Simulation summary

According to r2SCAN, YNi15Sb4 [P4/m] has a formation energy of -0.11 eV atom⁻¹. At the r2SCAN+rVV10 level, CaHg₂Cd₃F₁₂ [Pmm2, #25] shows a formation energy of -2.53 eV atom⁻¹. At the r2SCAN level, Dy₄O₅Se [P-3m1, #164] shows a formation energy of -3.65 eV atom⁻¹. According to r2SCAN, Pd₅Cd [C2/m, #12] has a formation energy of -0.18 eV atom⁻¹. According to r2SCAN, LiVO(P2O7) [P21/c] has a formation energy of -2.40 eV atom⁻¹. According to PBEsol, Pt₃Bi₂Sb [Cmcm, #63] has a formation energy of -0.31 eV atom⁻¹. At the r2SCAN level, LiCu₂Mg₂Be₂Al₃S₁₀ [P2₁, #4] shows a formation energy of -1.24 eV atom⁻¹. At the r2SCAN level, CoPd7 [I4/mmm] shows a formation energy of -0.01 eV atom⁻¹. At the r2SCAN level, MgHf(BO₃)₂ [R-3, #148] shows a formation energy of -3.07 eV atom⁻¹. According to r2SCAN, K2NaSc9In6Se18 [Cmcm] has a formation energy of -1.52 eV atom⁻¹. According to r2SCAN, YSc₂PbN [P4/mmm, #123] has a formation energy of -1.14 eV atom⁻¹. According to r2SCAN, Ba₂RhPd [R-3m, #166] has a formation energy of -0.28 eV atom⁻¹. According to r2SCAN, BaZn(BO3)F [P-6] has a formation energy of -2.81 eV atom⁻¹. According to r2SCAN, Ca₄H₅(NH)(NH₂) [C2/m, #12] has a formation energy of -0.66 eV atom⁻¹. According to r2SCAN, KBiS2 [C2/m] has a formation energy of -0.87 eV atom⁻¹. At the r2SCAN+rVV10 level, NaSr3GaSbAsTe2 [P21/c] shows a formation energy of -1.32 eV atom⁻¹. According to r2SCAN, Co₆Sn₂B [Fm-3m, #225] has a formation energy of 0.09 eV atom⁻¹. According to r2SCAN, LiBe₂BO₄ [Pnma, #62] has a formation energy of -2.75 eV atom⁻¹. At the r2SCAN+U level, Ba4Mn4VO3(PO4)(P2O7)3 [P1] shows a formation energy of -2.78 eV atom⁻¹. At the r2SCANh level, CaZnMoO₅ [C2/m, #12] shows a formation energy of -2.32 eV atom⁻¹. At the r2SCAN level, Hf3TiN [C2/m] shows a formation energy of -0.78 eV atom⁻¹. At the r2SCAN level, Li7GaNb2O10 [P-1] shows a formation energy of -2.52 eV atom⁻¹. According to r2SCAN, Er2SiO5 [P21/c] has a formation energy of -3.69 eV atom⁻¹. At the HSEsol level, EuAg3MgIr3(SO4)8 [C2/m] shows a formation energy of -1.41 eV atom⁻¹.